First-principles data

1. an intermediate of the gas-phase ligand exchange NbI5 + BH3 → NbHI4 + BH2I, singlet, with both the old and the new bonds: ωB97X-D3(BJ) entropy change from the isolated reactants at 298 K and 1 bar -152.3 J/(mol K), length of the additional Nb-B bond between the two reactants 2.77 Å, bond order (Mayer) of the additional Nb···B bonding interaction between the reactants 0.22, net charge of the first reactant fragment from Hirshfeld population analysis 0.26 e
2. reaction 2 Al(CH3CH(CH2)CH3)3(g) + Ir(C2H4)2Cp(g) → IrAl(s) + AlCp(g) + 6 CH3C(CH2)CH3(g) + 2 C2H4(g) + 3 H2(g): CCSD(T) with measured sublimation enthalpies and rev-vdW-DF2's formation energy of the solid enthalpy change of the reaction at 298 K 2.94 eV
3. amorphous In-Ga-Zn oxide (In:Ga:Zn = 1:2:1), O atom (bonded to 1 In and 2 Ga; to 2 In and 2 Ga without the defect; 3.24 Å from the defect) at an O vacancy holding one H (charge +1; as H on metal; the missing O was bonded to 2 In and 1 Ga; nearest metals In at 2.0 Å, In at 2.1 Å, Ga at 3.0 Å, In at 3.3 Å and Zn at 3.3 Å): LAK on r2SCAN geometries (remark: such values missed their lab check; a learned potential made the glass; the sign means little, as η is near 1) NQCC C_Q for ¹⁷O 2.39 MHz
4. interstitial H near the interface of pseudomorphic Al0.25Ga0.75N on GaN(0001), 2.5 Å into the Al0.25Ga0.75N from interface 1, the Ga face, (0001), of GaN against Al0.25Ga0.75N, bonded to 1 Ga + 1 N at charge +1, bonded to 1 Al + 2 Ga at charge -1: HSE (remark: one site in one model; its depth differs with its charge; this method missed its lab check; includes rebonding) ΔQ (+1/-1) 7.5 amu^½ Å
5. atomistic model 2 of SiO2 on the (110) surface of silicon, O atom (bonded to 1 Si at 1.53 Å; 0.0 Å from the defect's centre; 3.6 Å into the amorphous SiO2 from the interface) at an O dangling bond (backed by one Si) (charge -1; 3.6 Å into the amorphous SiO2 from the interface) in a stack: HSE (remark: one small model of the interface) q_O (IAO, ground state) -1.02 e
6. hydrogenated amorphous SiCN with 39 atomic percent hydrogen (simulated as Si36N22C28H54), reaction Si-N + HBr → Si-Br + H-N of one molecule with one Si-N bond, attack at Si 4-fold coordinated by N, leaving N 3-fold coordinated by Si at 112° and 127° to the reacting bond, one 1.79 Å bond chosen for low product energy: r2SCAN+rVV10 (remark: this method missed its lab check on reaction energies; the glass is a bond-switching model) Gibbs free energy of reaction at 25 °C with each gas at 1 bar -1.05 eV, Gibbs free energy of reaction at 400 °C with each gas at 1 bar -0.47 eV, Gibbs free energy of reaction at 900 °C with each gas at 1 bar 0.28 eV
7. amorphous InGaZnO4 of low density (5.53 g/cm³), Zn atom (bonded to 4 O; 2.48 Å from the defect) at interstitial H (charge +1; as a hydroxyl; nearest metals Zn at 2.4 Å, Zn at 2.5 Å, Zn at 2.7 Å, In at 3.1 Å and Ga at 3.4 Å): HSE06 on r2SCAN geometries (remark: such values missed their lab check; a learned potential made the glass; includes a lasting rearrangement of the glass) ⁶⁷Zn quadrupole coupling C_Q (eQV_zz/h) 17.7 MHz
8. superlattice of alternating rutile TiO2 and HfO2 layers in the (100) orientation, repeat unit of 3 + 3 cation layers, cell fully relaxed in P2, parent rutile coordinate system: GGA-PBEsol (remark: not checked against measurements) a 4.709 Å, unit-cell edge length b 4.697 Å, unit-cell edge length c 3.123 Å, V_cell/Z 34.54 Å3, maximum absolute deviation of the lattice angles α, β, γ from 90° 0.4 °
9. In4AsP3 (P-43m, cubic), C_i, ordered alloy, under the most favorable growth conditions for the defect, Δμ_C = 0 eV relative to the elemental phase: r2SCAN+rVV10 with HSE06 band edges (remark: a lower state may be missing; the defect may not keep this charge in a larger cell; not checked against measurements) E_form at the VBM (q = +3) 4.04 eV
10. α-Al2O3 (R-3c), Ni on Al's site, charge -1, 2 unpaired electrons: HSE minimum principal value of the onsite force-constant tensor Φii of the nickel atom 16.2 eV/Å², middle eigenvalue of the on-site force-constant matrix of Ni 19.5 eV/Å², on-site force constant of Ni along the stiffest direction 19.5 eV/Å²
11. amorphous Si3N4 with 4.3 NH2 and 4.3 NH per nm², carrying the product of N-H* + MoO2Br2 → N-MoO2Br* + HBr, H2 adsorbed, 1.16 nm² cell: transition-state theory on HSE06-D3(BJ)//r2SCAN+rVV10 (remark: not checked against measurements; one patch of a glass that a learned potential made; the precursor's own reaction is doubtful; the slab has a lower form) Arrhenius activation energy Ea,des for desorption of the intact molecule, T = 250 °C 0.04 eV, decadic logarithm of the molecular desorption rate constant in s⁻¹ at 150 °C 12.3, decadic logarithm of the molecular desorption rate constant in s⁻¹ at 250 °C 12.4, decadic logarithm of the molecular desorption rate constant in s⁻¹ at 350 °C 12.5, decadic logarithm of the molecular desorption rate constant in s⁻¹ at 450 °C 12.5
12. Ru occupying Al sites at an asymmetric grain boundary in CsCl-type RuAl (Σ = 27, misorientation 35.4°, boundary planes (1 -4 1) and (-11 -4 5)), 3.53 antisite defects per nm², lowest-energy structure found: RPBE (remark: not checked against measurements) mean energy change per antisite atom on segregation from a substitutional site in bulk RuAl (negative if bound) -0.70 eV